Within rVV10, TiSnPtSe₆ (P3m1) is found to have a compression modulus of 42 GPa.
Within HISS, B₆Ge (R3̄m) is found to have a compression modulus of 178 GPa.
Within PBEsol, LaCa4Mg (P4/mmm) is found to have a compression modulus of 21 GPa.
KRbLaBiSe₄ (P2/m) was studied in PBEsol, where its compression modulus equals 35 GPa.
LiAgGa₂Se₃Te (P1) was studied in PET-MAD-S 1.6 (machine-learned potential), where its compression modulus equals 42 GPa.
ordered CuIn₀.₅Ga₀.₅O₂ (P2/m) was studied in PBEsol, where its compression modulus equals 148 GPa.
AgSbSe (Pmn2₁) was studied in PET-OMat-S (machine-learned potential), where its compression modulus equals 53 GPa.
VNbC₂ (Pmm2) was studied in PBEsol, where its compression modulus equals 286 GPa.
Zn3S2Te (I-4m2) was studied in PET-OMat-S (machine-learned potential), where its compression modulus equals 57 GPa.
TiHfCAs (P6̄m2) was studied in PBEsol, where its compression modulus equals 178 GPa.
Cd₃Mn₃Se₄Te₂ (P3m1) was studied in MACE-MPA-0 (machine-learned potential) (remark: not the ground state), where its compression modulus equals 40 GPa.
cubic TiAl₃ was studied in PBEsol, where its compression modulus equals 112 GPa. Experimentally, TiAl3 (tI8, I4/mmm) has a bulk modulus of 105.6 GPa (polycrystal, average of single-crystal constants).
PdIn₂ (Fm3̄m) was studied in MACE-MPA-0 (machine-learned potential), where its compression modulus equals 67 GPa.
Pt3Ag2Cu (P-3m1) was studied in PBEsol, where its compression modulus equals 207 GPa.
Within HISS, Sn₃Se₄ (Pbam) (remark: doubtful: it relaxed to a cell whose proportions differ from the given one's by over 8%) is found to have a compression modulus of 22 GPa.
Rb₂LiTeH (P4/mmm) was studied in PBEsol, where its compression modulus equals 18 GPa.